According to DFT-r2SCAN, Y8AgIn7O24(011) [P-1, No. 2] has a surface energy γ of 1.19 J m-2.
According to DFT-r2SCAN, ZrPtGe [F-43m] has a computed direct band gap of 2.14 eV.
At the DFT-r2SCAN level, Cu2ZnSnSe3S [P1, No. 1] shows a modulus of rigidity (G) of 28 GPa and a Young modulus of 74 GPa.
According to DFT-r2SCAN, Co5Ni3Pt7 [Cmmm, No. 65] has a heat of formation of -0.13 eV atom⁻¹.